Calculated properties

With DFT-r2SCAN, we obtain for the (010) surface of Sr2In2O5 in C2/m (ending in Sr2In2O5 over Sr2In2O5, from the bulk band edges) an IP of 4.59 eV.

With DFT-HSE06, we obtain for the (110) surface of half-Heusler PdSbY in F-43m (outermost layer PdSbY, subsurface PdSbY, from the bulk band edges) an IP of 3.64 eV.

Calculations on the (010) surface of BaIn2Se4 in Fddd (outermost layer Se, subsurface In, from the bulk band edges) with DFT-HSE06 yield an IP of 6.82 eV.

With DFT-r2SCAN, we obtain for the (010) surface of triclinic samarium orthoborate (outermost layer O, subsurface O and SmB, from the bulk band edges) (remark: 4f levels left out) an IP of 7.58 eV.